Calculated properties

transition-state theory on optB88-vdW//r²SCAN+rVV10 predicts that the reaction Ru(tmm)(CO)3 → Ru(tmm)(CO)2* + CO* (Ru(tmm)(CO)3 = tricarbonyl(trimethylenemethane)ruthenium) at a full inhibitor layer of (dimethylamino)dimethyl(octyl)silane (bound by SiMe2(nOct)(NMe2) → SiC12H28N* + ½ H2; 1.9 per nm²), less one molecule per cell, on Ru (0001), bare (1.57 nm² cell, gas at 10 Pa) (remark: not checked against measurements; from a constrained structure, not a true saddle; the rate leaves out the wait in a deeper state, so may be far too fast; the reference layer relaxed to a lower form; the top may be a constrained point on the way into the layer; with estimated vibrations) has a log10 of the forward rate constant from the adsorbed state (s⁻¹) at 250 °C of 8.8, a lg(k_rev/s⁻¹), T = 250 °C of -12.2 and a decadic logarithm of the reaction probability per incident molecule at 250 °C of -4.3.
r²SCAN+rVV10 predicts that an inhibitor layer of (tert-butyl)(dimethylamino)dimethylsilane (bound by SiMe2(tBu)(NMe2) → SiC8H20N* + ½ H2) on W (110), bare (1.48 nm² cell, 0.7 molecules per nm²) (remark: its electronic state is in doubt) has a mean interatomic distance of the Si-W bonds to the surface of 3.16 Å, a mean interatomic distance of the C-W bonds to the surface of 2.36 Å, a mean interatomic distance of the N-W bonds to the surface of 2.40 Å, an average Bader partial charge of the largest surface-bound fragment of a molecule of -0.61 e and a change in cell dipole moment relative to the uninhibited surface, positive with the positive end outward of 0.96 e Å.